Calculated properties

| Compound | Symmetry | Theory | Result |
|---|---|---|---|
| Zn₂Ag₃Ca₃ | Cmcm | r2SCAN meta-GGA | avg. Bader charge (Ca) 1.37 e; avg. Bader charge (Ag) -1.10 e; avg. Bader charge (Zn) -0.41 e |
| LiPb2IO6 | C2/m | r2SCAN meta-GGA | avg. Bader charge (Li) 0.92 e; avg. Bader charge (Pb) 1.47 e; avg. Bader charge (I) 3.62 e; avg. Bader charge (O) -1.25 e |
| Ru₂MnScC | P4/mmm | r2SCAN meta-GGA | avg. Bader charge (Sc) 1.58 e; avg. Bader charge (Mn) 0.58 e; avg. Bader charge (Ru) -0.46 e; avg. Bader charge (C) -1.24 e |
| CoNi2Pt3 | Cmmm | r2SCAN meta-GGA | avg. Bader charge (Co) 0.62 e; avg. Bader charge (Ni) 0.40 e; avg. Bader charge (Pt) -0.47 e |
| MnCuLa₂S₅ | Cmc2₁ | r2SCAN meta-GGA | avg. Bader charge (La) 1.92 e; avg. Bader charge (Cu) 0.57 e; avg. Bader charge (Mn) 1.31 e; avg. Bader charge (S) -1.14 e |
| Ti₄Cr₂Ra₂O₁₃ | C2/m | r²SCAN+U | avg. Bader charge (Ra) 1.68 e; avg. Bader charge (Cr) 1.87 e; avg. Bader charge (Ti) 2.34 e; avg. Bader charge (O) -1.27 e |
| MoTaN | P4/nmm | r2SCAN meta-GGA | avg. Bader charge (Ta) 1.72 e; avg. Bader charge (Mo) 0.06 e; avg. Bader charge (N) -1.77 e |
| MnVAs | Pnma | r2SCAN meta-GGA | avg. Bader charge (V) 1.01 e; avg. Bader charge (Mn) 0.41 e; avg. Bader charge (As) -1.42 e |
| Ga₂AgSe₄ | I4̄ | r²SCAN+rVV10 | avg. Bader charge (Ag) 0.36 e; avg. Bader charge (Ga) 1.05 e; avg. Bader charge (Se) -0.62 e |
| Y3Sc3IrSi2 | P-62m | r2SCAN meta-GGA | avg. Bader charge (Y) 1.53 e; avg. Bader charge (Sc) 1.37 e; avg. Bader charge (Ir) -3.80 e; avg. Bader charge (Si) -2.46 e |
| LaCu5Si3 | Cmcm | r2SCAN meta-GGA | avg. Bader charge (La) 1.54 e; avg. Bader charge (Cu) -0.18 e; avg. Bader charge (Si) -0.21 e |
| C14H12ClCoN11 | P21 | r²SCAN+rVV10 | avg. Bader charge (Co) 1.39 e; avg. Bader charge (C) 0.80 e; avg. Bader charge (N) -1.34 e; avg. Bader charge (H) 0.25 e; avg. Bader charge (Cl) -0.77 e |
| FeNaP₂O₆F₂ | P2₁/c | r²SCAN+U | avg. Bader charge (Na) 0.91 e; avg. Bader charge (Fe) 2.09 e; avg. Bader charge (P) 3.91 e; avg. Bader charge (O) -1.52 e; avg. Bader charge (F) -0.84 e |
| In₆CoBa | P4/mmm | r2SCAN meta-GGA | avg. Bader charge (Ba) 1.21 e; avg. Bader charge (Co) -0.27 e; avg. Bader charge (In) -0.16 e |
| UTe₂Br | C2/m | r²SCAN+rVV10 | avg. Bader charge (U) 1.77 e; avg. Bader charge (Te) -0.58 e; avg. Bader charge (Br) -0.61 e |
| RhNbAs₂ | Pnma | r2SCAN meta-GGA | avg. Bader charge (Nb) 1.27 e; avg. Bader charge (Rh) -0.28 e; avg. Bader charge (As) -0.50 e |
| C₁₃H₁₁BrO₂ | P2₁ | r²SCAN+rVV10 | avg. Bader charge (C) 0.14 e; avg. Bader charge (H) 0.05 e; avg. Bader charge (O) -1.18 e; avg. Bader charge (Br) -0.11 e |
| Cs₃SbSeS₃ | R3c | r²SCAN+rVV10 | avg. Bader charge (Cs) 0.81 e; avg. Bader charge (Sb) 1.53 e; avg. Bader charge (Se) -0.86 e; avg. Bader charge (S) -1.03 e |
| NbAgK₂S₄ | Fddd | r²SCAN+rVV10 | avg. Bader charge (K) 0.86 e; avg. Bader charge (Ag) 0.26 e; avg. Bader charge (Nb) 1.85 e; avg. Bader charge (S) -0.96 e |
| CoRhIr2 | Cm | r2SCAN meta-GGA | avg. Bader charge (Co) 0.49 e; avg. Bader charge (Rh) -0.03 e; avg. Bader charge (Ir) -0.23 e |
| Ga₃MnZr₃ | C2/m | r2SCAN meta-GGA | avg. Bader charge (Zr) 1.36 e; avg. Bader charge (Mn) -0.12 e; avg. Bader charge (Ga) -1.32 e |
| NiNbHf₂ | P4/mmm | r2SCAN meta-GGA | avg. Bader charge (Hf) 0.99 e; avg. Bader charge (Nb) -0.59 e; avg. Bader charge (Ni) -1.39 e |
| C26H22N6 | P-1 | r²SCAN+rVV10 | avg. Bader charge (C) 0.17 e; avg. Bader charge (H) 0.06 e; avg. Bader charge (N) -0.96 e |
| Rb2CaBrCl3 | Immm | r²SCAN+rVV10 | avg. Bader charge (Rb) 0.88 e; avg. Bader charge (Ca) 1.56 e; avg. Bader charge (Br) -0.80 e; avg. Bader charge (Cl) -0.84 e |
| C₁₀H₆F₄O₄ | P2₁/c | r²SCAN+rVV10 | avg. Bader charge (C) 0.69 e; avg. Bader charge (H) 0.08 e; avg. Bader charge (O) -1.17 e; avg. Bader charge (F) -0.67 e |
| RhEu₂SbO₇ | Imma | r2SCAN meta-GGA | avg. Bader charge (Eu) 2.02 e; avg. Bader charge (Rh) 1.52 e; avg. Bader charge (Sb) 3.05 e; avg. Bader charge (O) -1.23 e |
| SnRhLu | P6̄2m | r2SCAN meta-GGA | avg. Bader charge (Lu) 1.63 e; avg. Bader charge (Rh) -1.42 e; avg. Bader charge (Sn) -0.21 e |
| RhFeSr₂O₆ | R3̄ | r²SCAN+U | avg. Bader charge (Sr) 1.64 e; avg. Bader charge (Fe) 1.92 e; avg. Bader charge (Rh) 1.81 e; avg. Bader charge (O) -1.17 e |
| Ti₃ZrN₄ | Cmmm | r2SCAN meta-GGA | avg. Bader charge (Zr) 2.04 e; avg. Bader charge (Ti) 1.82 e; avg. Bader charge (N) -1.87 e |
| BiLa₂H₃ | C2/m | r2SCAN meta-GGA | avg. Bader charge (La) 1.69 e; avg. Bader charge (Bi) -1.43 e; avg. Bader charge (H) -0.65 e |
| Zn₃Ti₃C | Fd3̄m | r2SCAN meta-GGA | avg. Bader charge (Ti) 1.38 e; avg. Bader charge (Zn) -0.65 e; avg. Bader charge (C) -2.21 e |
| Mo₆AgSe₆ | C2/m | r²SCAN+rVV10 | avg. Bader charge (Ag) 0.37 e; avg. Bader charge (Mo) 0.67 e; avg. Bader charge (Se) -0.73 e |